Simulation summary

[LAK on r2SCAN geometries] a-InGaZnO4, O atom (bonded to 1 In and 2 Ga; 2.91 Å from the defect) at an O vacancy (charge +2; the missing O was bonded to 2 In and 1 Ga; nearest metals In at 2.3 Å, Ga at 2.9 Å, In at 3.0 Å, Ga at 3.7 Å and Ga at 3.8 Å) (remark: such values missed their lab check; a learned potential made the glass): ¹⁷O quadrupole coupling C_Q (eQV_zz/h) = 5.69 MHz